SrVSi2O7 in P2_1/m, Al_V defect, 1 out of 4; MS0 (remark: doubtful: the moment doesn't fit the electron count, so bands are partly filled on this k-mesh); net spin magnetisation per cell: 2.252 μ_B; largest local magnetic moment (spin contribution): 0.784 μ_B
chalcopyrite ZnSnAs2 in I-42d, Mn substituting for Sn, 1 in 10; PBEsol+U (remark: doubtful: the moment doesn't fit the electron count, so bands are partly filled on this k-mesh); net spin magnetisation per cell: 3.75 μ_B; largest local magnetic moment (spin contribution): 4.110 μ_B
Ga3Al3PAs5 in Pm, neutral Ga vacancy (next to 3 As and 1 P), 24-atom cell; r2SCAN; net spin magnetisation per cell: 1.043 μ_B; largest local magnetic moment (spin contribution): 0.292 μ_B
magnesium metagermanate ilmenite, Cu_Mg defect, 1 out of 8; PBEsol+SOC; net spin magnetisation per cell: 0.996 μ_B; largest local magnetic moment (spin contribution): 0.615 μ_B; largest orbital moment magnitude on any atom: 0.089 μ_B